amorphous SiO2 with 4.1 OH/nm², Si2Cl6 adsorbed on a full inhibitor layer of (dimethylamino)trimethylsilane (bound by SiMe3(NMe2) + H* → SiC3H9* + C2H7N; 2.8 per nm²), 1.45 nm² of surface per supercell | transition-state theory on optB88-vdW//r2SCAN+rVV10 (remark: not checked against measurements; one patch of a glass that a learned potential made; the slab has a lower form; with estimated vibrations) | log10 of the rate constant of molecular desorption in s⁻¹ (250 °C): 11.2 | log10 of the rate constant of molecular desorption in s⁻¹ (400 °C): 12.5